Simulation summary

strontium thioindate (Cmcm) by r²SCAN shifted to the HSE06 gap => refractive index extrapolated to infinite wavelength 2.61, electronic dielectric constant 6.80, optical constant n at 589 nm 2.96, static electronic birefringence 0.067, birefringence at a wavelength of 589 nm 0.176, energy at which direct absorption first reaches 1 per micrometre 1.99 eV
K2Ni(CO3)2 (R-3m) by r²SCAN+U shifted to the HSE06 gap => refractive index extrapolated to infinite wavelength 1.65, electronic dielectric constant 2.72, optical constant n at 589 nm 1.67, static electronic birefringence 0.178, birefringence at a wavelength of 589 nm 0.190, Abbe number 56
tricalcium borate (R-3c) by r²SCAN shifted to the HSE06 gap => refractive index extrapolated to infinite wavelength 1.71, electronic dielectric constant 2.93, optical constant n at 589 nm 1.73, static electronic birefringence 0.091, birefringence at a wavelength of 589 nm 0.095, Abbe number 63
Ag2Cr2GeS6 (C2/m) by r²SCAN shifted to the HSE06 gap => refractive index extrapolated to infinite wavelength 2.73, electronic dielectric constant 7.46, optical constant n at 589 nm 3.05, static electronic birefringence 0.121, birefringence at a wavelength of 589 nm 0.304, energy at which direct absorption first reaches 1 per micrometre 2.31 eV
RbZn2AsH2 (Cmcm) by r²SCAN shifted to the HSE06 gap => refractive index extrapolated to infinite wavelength 2.24, electronic dielectric constant 5.04, optical constant n at 589 nm 2.39, static electronic birefringence 0.155, birefringence at a wavelength of 589 nm 0.198, Abbe number 11
Li2Cu2ThSe4 (C2/m) by r²SCAN shifted to the HSE06 gap => refractive index extrapolated to infinite wavelength 2.62, electronic dielectric constant 6.88, optical constant n at 589 nm 2.90, static electronic birefringence 0.181, birefringence at a wavelength of 589 nm 0.266, energy at which direct absorption first reaches 1 per micrometre 2.35 eV
Ag5Cu3HP4O16 (C2/c) by r²SCAN shifted to the HSE06 gap => refractive index extrapolated to infinite wavelength 1.87, electronic dielectric constant 3.49, optical constant n at 589 nm 1.93, static electronic birefringence 0.056, birefringence at a wavelength of 589 nm 0.077, Abbe number 15
K4V(CN)6 (P21/c) by r²SCAN shifted to the HSE06 gap => refractive index extrapolated to infinite wavelength 1.64, electronic dielectric constant 2.68, optical constant n at 589 nm 1.67, static electronic birefringence 0.017, birefringence at a wavelength of 589 nm 0.018, Abbe number 26
SrAl2SnS6 (C2/c) by r²SCAN+rVV10 shifted to the HSE06 gap => refractive index extrapolated to infinite wavelength 2.42, electronic dielectric constant 5.84, optical constant n at 589 nm 2.66, static electronic birefringence 0.097, birefringence at a wavelength of 589 nm 0.250, energy at which direct absorption first reaches 1 per micrometre 1.88 eV
Tl2PdCr2S6 (C2/m) by r²SCAN shifted to the HSE06 gap => refractive index extrapolated to infinite wavelength 3.53, electronic dielectric constant 12.5, optical constant n at 589 nm 3.31, static electronic birefringence 0.338, birefringence at a wavelength of 589 nm 1.079, energy at which direct absorption first reaches 1 per micrometre 1.07 eV
CsNa2PS4 (I-42m) by r²SCAN+rVV10 shifted to the HSE06 gap => refractive index extrapolated to infinite wavelength 1.93, electronic dielectric constant 3.71, optical constant n at 589 nm 1.98, static electronic birefringence 0.012, birefringence at a wavelength of 589 nm 0.012, Abbe number 25
CaCo2Si4O12 (C2) by r²SCAN+U shifted to the HSE06 gap => refractive index extrapolated to infinite wavelength 1.83, electronic dielectric constant 3.36, optical constant n at 589 nm 1.90, static electronic birefringence 0.055, birefringence at a wavelength of 589 nm 0.079, Abbe number 13